| compound | space group | theory | result |
|---|---|---|---|
| AcBiOSe2 | P4/nmm, #129 | r2SCAN+rVV10 | valence-band separation Ev1 − Ev2 0.00 eV |
| MgCo5(P2O7)4 | P-1, #2 | r2SCAN+U | formation enthalpy -2.07 eV per atom |